| formula | symmetry | system | experimental value | theory | remark | result |
|---|---|---|---|---|---|---|
| Pb3Sn2HgTe6 | Pm | Ga at the Pb position (Ga_Pb) (site 2 of 3), 1/6 substitution | - | MACE-MPA-0 (machine-learned potential) | - | substitution energy 0.46 eV |
| Cu2O(1 0 0) | P43212 | 3.7 Å thin film | Cu2O (cuprite, Pn-3m): electron affinity 3.1 eV (300 K, approximate value) | MGGAC | doubtful: a label or description may not fit the structure that was computed | electron affinity (EA) 4.97 eV |
| SrMg2Zn2(1 0 0) | I4/mmm | 6.6 Å thin film | - | r2SCAN+rVV10 | - | surface energy 0.90 J/m^2 |
| Fe2Ge | I4/mmm | - | - | DFT-PBEsol | - | longitudinal wave speed cL in a polycrystal 5.041 km/s; transverse wave speed cT in a polycrystalline solid 2.394 km/s; θD from elastic constants 350.5 K |
| BeAl2SiN4 | I-42m | Ga substituting for Al, 1 in 16 | - | DFT-HSE06 | - | calculated max. energy gap near EF 4.707 eV; calculated HOMO-LUMO gap 4.707 eV |
| Mg2Pd | I41/amd | neutral Mg vacancy (V_Mg) (6-fold site), 48-atom supercell | - | r2SCAN+SOC | - | density of electronic states g(E) within roughly 0.4 eV on either side of the Fermi level 0.372 states/eV per atom |
| Pd5AgSi | P4/mmm | Mg at the Ag position (Mg_Ag), 1/4 substitution | - | DFT-r2SCAN | - | lattice constant a 3.958 angstrom; c-axis length 6.866 angstrom; mean distance between the dopant and its 12 nearest neighbours 2.817 angstrom; atomic volume change ΔΩ/Ω0 -0.168 % |
| Hf4N5 | I4/m | - | - | DFT-r2SCAN | - | lattice constant a 7.159 angstrom; c-axis length 4.408 angstrom |
| In6N2P3Sb | Pm | Si at the P position (Si_P) (site 2 of 3), 1/6 substitution | - | DFT-PBEsol | - | substitution energy 1.54 eV |
| WP2 | Cmc21 | - | - | TASK | - | density of electronic states g(E) within roughly 0.4 eV on either side of the Fermi level 0.153 states/eV per atom |
| PbClBr | Pnma | - | - | DFT-HSE06 | - | atomic volume 28.9 A^3/atom |
| MgGa5AlN2P5 | P1 | closely spaced impurity pair | - | DFT-r2SCAN | doubtful | pair interaction energy E_int (negative values indicate attraction) 0.052 eV |